Simulation summary

SiHF3* dissociation to SiHF2* + F* at the (100) surface of iridium by harmonic transition-state theory on optB88-vdW//rev-vdW-DF2 (remark: the same calculation in rev-vdW-DF2 missed its lab check on barriers; the path may rise further; it probably has a faster way to split; only an estimate, as no saddle converged; a reactant or product has no intact minimum; further bonds break past the saddle) -> log10 of the backward rate constant in s⁻¹ (300 °C, per site at unit coverages) 12.6
V_O + 2 H near the a-Al2O3/a-SiO2 interface, 5.2 Å from interface 1 on the amorphous Al2O3 side by r2SCAN (remark: one site in one model; not checked against measurements) -> binding energy (positive if bound) relative to 2 separate atoms of interstitial H 2.1 Å into the amorphous Al2O3 (Fermi level at the CBM of amorphous Al2O3) -0.37 eV
Ta substituting for Co at the coincidence interface of Si-terminated CoSi2(111) with N-terminated WC-type TaN(0001), area per solute 0.86 nm², supercell with 7:12 surface cells, rotation angle 10.9°, in-plane strains in TaN of -2.2% and -2.2% by r2SCAN (remark: not checked against measurements; an idealized interface, with no sites tried inside the TaN; may depend strongly on the coverage; a lower structure may exist; the clean interface may be only metastable; the conductor would break within itself first; the fracture surfaces are metastable) -> free-surface segregation energy from its most stable form, off the lattice sites beside an empty Co site, in bulk CoSi2 (negative if bound) (solute on the CoSi2 fracture surface) -0.91 eV
BP (space group F-43m), interstitial Cu at the B core of the 30° Shockley partial, Burgers vector 1/6⟨112⟩, line along ⟨110⟩, glide plane (111), core structure: glide set, with its core atoms paired along the line, one defect per 12.8 Å of line by HSE06 on r2SCAN geometries (remark: the same calculation in r2SCAN missed its lab check in Si; includes the potential of a charged line, which depends on the cell) -> binding energy to the dislocation (positive if they attract, Fermi level 0.16 eV above the valence band) 2.04 eV, binding energy to the dislocation (positive if they attract, Fermi level 1.69 eV above the valence band) 2.04 eV
bare (110) surface of NiAl, ordered monolayer of the carboxylic acid C7HF5O2 (R-COOH → RCOO* + ½ H2, R = pentafluorophenyl), areal density 3.46 nm⁻², 2-molecule supercell by optB88-vdW on rev-vdW-DF2 geometries (remark: this kind of calculation missed its lab check; such changes were mostly too negative; noisy by about 0.05 eV) -> change in work function on coating -0.24 eV
amorphous In-Ga oxide (In:Ga = 1:2), O atom (bonded to 2 In and 1 Ga; 2.86 Å from the defect) at interstitial H (charge -1; as H on metal; nearest metals Ga at 1.7 Å, In at 1.9 Å, In at 2.4 Å, Ga at 2.9 Å and Ga at 3.4 Å) by r2SCAN (remark: not checked against measurements; a learned potential made the glass; usually not the lowest form at this charge; without the cell's charged background, about 0.2 eV higher per unit of positive charge; with the core hole its sign may differ) -> initial-state O 1s binding-energy shift (relative to its element's mean in the defect-free film) -0.41 eV, initial-state O 1s binding-energy shift (relative to the same atom without the defect) -0.27 eV
hydroxylated monoclinic HfO2(001), with 7.6 bridging OH per nm², Cl atom (bonded to Mo) of intact adsorbed MoO2Cl2, coverage 0.95 per nm² by r2SCAN ΔSCF on r2SCAN+rVV10 geometries (remark: its lab check passed, but had no case like this) -> core-level Cl 2p3/2 binding energy (from the vacuum level of the adsorbate-free surface, calibrated to one measured line) 204.28 eV
amorphous ternary oxide containing gallium and zinc in a mole ratio of 1 to 5, Zn atom (with a share of the trapped electrons; neighbours O at 1.97, 2.02 and 2.02 Å; nearest metal Zn at 2.32 Å; 2.17 Å from the defect) at an O vacancy holding one H (charge -1; as H on metal; the missing O was bonded to 5 Zn; nearest metals Zn at 2.0 Å, Zn at 2.0 Å, Zn at 2.2 Å, Zn at 2.4 Å and Zn at 2.5 Å) by HSE06 on r2SCAN geometries (remark: such values missed their lab check; a learned potential made the glass; it may ionize in a larger cell; metals trap two of the electrons, and in HSE06 such forms are almost never as stable as charge +1) -> quadrupole coupling C_Q of ⁶⁷Zn -12.2 MHz, field-gradient asymmetry η 0.81
HfZrO4 (space group Pc), F substitutional on O next to an Y substitutional on Zr, ordered alloy, lowest-energy configuration for each charge state by HSE06 (remark: not checked against measurements) -> relaxation volume (charge 0) 6.3 Å³, slope of the formation energy with tensile biaxial strain in the (001) plane (charge 0) -106 meV/%, slope of the formation energy with tensile strain under uniaxial stress along [100] (charge 0) -32 meV/%
free-standing Hf0.5Zr0.5O2 slab (parent phase: polar orthorhombic Pca21, orientation: (001), cation layers: 6), polar along c, Hf and Zr alternating plane by plane, 1×2 supercell, 2 OH⁻ added to the positive end and 2 H⁺ added to the negative end of the polarization, 1 Be replacing Hf and 1 missing O per 53 Å² cell, dopants placed in the outermost cation layer at the negative end by r2SCAN on r2SCAN+rVV10 geometries (remark: not checked against measurements; includes a lasting rearrangement of the host) -> solution energy (taking up wurtzite BeO and giving off monoclinic HfO2) 0.040 eV per Be
Ta2AlC (space group P6_3/mmc), Ge interstitial defect by optB86b-vdW on r2SCAN geometries (remark: not checked against measurements) -> solution energy (against bulk Ge) 2.26 eV
O vacancy in the vicinity of the a-Al2O3/a-ZrO2 interface, interface 1, depth 0.0 Å into a-Al2O3, CN(Al) = 2, CN(Zr) = 1 by HSE06 (remark: one site in one model; this method missed its lab check) -> isotropic Zr-91 hyperfine coupling of the atom with the most spin (charge state +1) -44.8 MHz
amorphous InGaZnO_x (In/Ga/Zn molar ratio 1/1/2), Ga atom (with a share of the trapped electrons; neighbours O at 1.87, 1.93 and 2.00 Å; nearest metal In at 2.74 Å; 2.22 Å from the defect) at an O vacancy holding one H (charge -1; as H on metal; the missing O was bonded to 1 In, 1 Ga and 2 Zn; nearest metals In at 2.0 Å, Zn at 2.0 Å, Zn at 2.1 Å, Ga at 2.2 Å and Zn at 3.4 Å) by r2SCAN (remark: such values missed their lab check; a learned potential made the glass; metals trap two of the electrons, and in HSE06 such forms are almost never as stable as charge +1) -> quadrupole coupling C_Q of ⁷¹Ga 27.2 MHz, field-gradient asymmetry η 0.41
α-cristobalite SiO2(101) with 4.9 single silanols per nm², gain peak (mostly the O-H stretch of OH bonded to Si) in the infrared difference spectrum (after less before, reacting groups only, field normal to the surface, 20 cm-1 line width) of the step Mg-O-H* + HfCl4 → Mg-O-HfCl3* + HCl (earlier: MgCp2 binds at O-H and loses Cp as CpH, then H2O replaces the grafted group's Cp with OH, releasing CpH), 1.6 nm² cell by r2SCAN+rVV10 (remark: such values missed their lab check in r2SCAN+rVV10; other bonds also changed, which the equation doesn't show; the product may have lower forms) -> harmonic wavenumber 3840 cm-1
Ga(CH3)2F···Al(CH3)2F product complex formed by gas-phase ligand exchange between Ga(CH3)F2 and Al(CH3)3, 2S+1 = 1 by ωB97X-D3(BJ) -> Ga-F distance (bond that the reaction breaks) 1.99 Å, Ga-F Mayer bond order (bond that the reaction breaks) 0.41, Al-C distance (bond that the reaction breaks) 4.01 Å, Al-C Mayer bond order (bond that the reaction breaks) 0.00, Ga-C distance (bond that the reaction forms) 1.94 Å, Ga-C Mayer bond order (bond that the reaction forms) 1.12
(110) surface of molybdenum with a 2×1 superstructure of oxygen in threefold hollows at half-monolayer coverage, In atom (in C2H6In; bonded to 2 C, and to 2 O of the surface) of the adsorbed product of the step InMe3 → InMe2* + Me*, surface concentration Γ = 0.89 nm⁻² by RPBE ΔSCF on r2SCAN+rVV10 geometries (remark: not checked against measurements; the product may have lower forms) -> core-level In 3d5/2 binding-energy shift (relative to In bonded to 3 C in gaseous InMe3, after adding the adsorbate-free surface's work function) -0.36 eV
beta-Si3N4, Mg substitutional on Si next to a Ti substitutional on Si, charge -1, spin 1/2, about C1 symmetry, nucleus: N with 3 Si at 1.74 to 1.76 Å, 2.86 Å from the atom with the most spin by HSE06 -> principal ¹⁴N hyperfine value (smallest in size) 0.85 MHz, principal ¹⁴N hyperfine value (middle in size) 0.86 MHz, principal ¹⁴N hyperfine value (largest in size) 14.0 MHz, core-polarization part of the isotropic ¹⁴N hyperfine coupling -4.23 MHz
amorphous InGaZnO_x (In/Ga/Zn molar ratio 3/2/1), Ga atom (bonded to 4 O at 1.83 to 1.90 Å), melt-quench model no. 4, without defects by r2SCAN with semicore states (remark: such values missed their lab check; a learned potential made the glass) -> quadrupole coupling C_Q of ⁷¹Ga 17.3 MHz
sphalerite ZnSe, P substitutional on Se, most stable configuration of each charge state by DD-r2SCAN (remark: not checked against measurements) -> lowest principal value of the elastic dipole (positive if it expands the crystal) (charge 0) -4.3 eV, middle principal value of the elastic dipole (positive if it expands the crystal) (charge 0) -0.1 eV, highest principal value of the elastic dipole (positive if it expands the crystal) (charge 0) -0.1 eV
NH2/H-terminated AlN(10-10) (one NH2 on each surface Al, one H on each surface N), band of the wag of NH2 bonded to Al and Hf (mixed with the bend of NH bonded to three Al; one mode per cell) at the reacting site after the step N-H* + N-Hf(NH2)3* → (N)2Hf(NH2)2* + NH3 (earlier: HfCl4 binds at N-H and loses Cl as HCl, then NH3 replaces the grafted group's Cl with NH2, releasing HCl (three times)), slab model with a cell area of 0.9 nm² by PBEsol (remark: not checked against measurements; the product may have lower forms) -> infrared intensity (per cell, field normal to the surface) 0.4 km/mol
gaseous Ni(dmamp)2, name: bis(1-dimethylamino-2-methyl-2-propoxo)nickel by G0W0@ωB97X-D3(BJ)//ωB97X-D3(BJ) (remark: not checked against measurements) -> binding energy of occupied level 1 (counted from the highest, with levels of like energy grouped) 7.0 eV, binding energy of occupied level 2 (counted from the highest, with levels of like energy grouped) 7.4 eV, binding energy of occupied level 3 (counted from the highest, with levels of like energy grouped) 8.0 eV, binding energy of occupied level 4 (counted from the highest, with levels of like energy grouped) 8.1 eV, binding energy of occupied level 5 (counted from the highest, with levels of like energy grouped) 8.7 eV, binding energy of occupied level 6 (counted from the highest, with levels of like energy grouped) 9.1 eV
Ge(100)-(2×1), with one SH and one H on each dimer, and every SH on the same side of the row, Si atom (in SiH3; bonded to 3 H, and to S of the surface) of the adsorbed product of the step S-H* + SiH3(NiPr2) → S-SiH3* + HNiPr2, coverage 0.78 per nm² by r2SCAN ΔSCF on r2SCAN+rVV10 geometries (remark: its lab check passed, but had no case like this; the product may have lower forms) -> core-level Si 2p3/2 binding energy (from the vacuum level of the adsorbate-free surface, calibrated to one measured line) 105.73 eV
W2C (space group P-31m), solute Au atoms, chemical potentials bounded by the elemental phases or spontaneous vacancy formation, competing compounds not considered by PBEsol on r2SCAN geometries (remark: the same calculation in r2SCAN missed its lab check) -> equilibrium activation energy of diffusion by W vacancies, from its most stable site (W-rich) 4.55 eV, equilibrium activation energy of diffusion by W vacancies, from its most stable site (C-rich) 4.44 eV
the gas-phase abstraction SiHCl3 + Br → SiCl3 + HBr by CCSD(T)//ωB97X-D3(BJ) -> reaction enthalpy at 298 K 23.4 kJ/mol